Calculated properties

ωB97X-D3(BJ) gives gaseous Ta(NtBu)(NEt2)2 (name: (tert-butylimido)bis(diethylamido)tantalum) a lowest Hirshfeld spin population on one diethylamido ligand of 0.02 and a highest Hirshfeld spin population on one diethylamido ligand of 0.03.